Simulation summary

crystal	case	theory	remark	result
C atom at the [1-100]-axis symmetric tilt grain boundary on the (11-22) plane of hcp Ru	one impurity atom per 0.95 nm²	RPBE	only its sign in r2SCAN was checked against measurements	Rice-Wang change in the work of separation per solute atom (negative if embrittling) (solute at its most stable site on either fracture surface) -0.79 eV
antimony at the Σ5 (310)[001] symmetric tilt grain boundary in fcc copper	one impurity atom per 0.81 nm²	PBEsol	only its sign in r2SCAN was checked against measurements	Rice-Wang change in the work of separation per solute atom (negative if embrittling) (solute left where the cleavage finds it) -0.74 eV
interstitial hydrogen at the Σ = 11 (113)[1-10] symmetrical tilt grain boundary in fluorite-type NiSi2	one impurity atom per 0.72 nm²	PBEsol	not checked against measurements	Rice-Wang change in the work of separation per solute atom (negative if embrittling) (solute at its most stable site on either fracture surface) -0.57 eV
RuAl (CsCl prototype), Σ3 (111)[1-10] symmetric tilt grain boundary, Cu on Ru site	one impurity atom per 0.62 nm²	PBEsol	not checked against measurements; the fracture surfaces are metastable	Rice-Wang change in the work of separation per solute atom (negative if embrittling) (solute at its most stable site on either fracture surface) -1.65 eV